KNaFeAlO4 (space group P41)
functional: r2SCAN+U
ΔH_f: -2.30 eV/atom

Sc2Mg2Pt (space group I4/mmm)
functional: DFT-r2SCAN
cell volume per atom: 21.0 Å³ per atom

HfN (100)/In (110) stack, coincidence cell 4
functional: r2SCAN+rVV10
interface separation energy: 1.58 J/m2
d_min (film–substrate): 2.83 Å
contact potential: -1.99 eV

Ca3BiN (110)/CsPbF3 (110) stack
functional: r2SCAN+rVV10
interface separation energy: 0.947 J/m2
d_min (film–substrate): 2.27 Å
interface dipole: -0.0606 eV

Sc on amorphous HfO2
functional: DFT-r2SCAN
remark: a learned potential made the glass
vacuum work function of the separated metal slab: 3.22 eV
unrelaxed work of separation: 4.46 J/m2

R-3m KLaS2(10-14) on C2/m As2Te3(001)
functional: r2SCAN+rVV10 with HSE06 band edges
valence band offset (KLaS2 relative to As2Te3): -1.22 eV
conduction band offset (KLaS2 relative to As2Te3): 1.56 eV

Al0.1875Ga0.8125N/Al0.8125Ga0.1875N on Al0.8125Ga0.1875N(0001)
functional: HSE06 with spin–orbit coupling
conduction band offset (Al0.8125Ga0.1875N relative to Al0.1875Ga0.8125N): 0.837 eV
calculated band gap of Al0.1875Ga0.8125N: 3.68 eV
calculated band gap of Al0.8125Ga0.1875N: 5.09 eV

Ta2O5 (111) covered by Sb (0001)
functional: r2SCAN+rVV10
interfacial separation: 2.45 Å